DFT results

PBEsol predicts that FeAs2 [Pnnm] (+3% uniaxial strain along [100]) (remark: without LO-TO splitting) has a highest Γ-point phonon frequency of 325 cm-1.
PET-OMAD-S (machine-learned potential) predicts that TiB₂ (titanium diboride) [#191] (in the ZrB₂ lattice) (remark: without LO-TO splitting) has a highest Γ-point phonon frequency of 726 cm-1.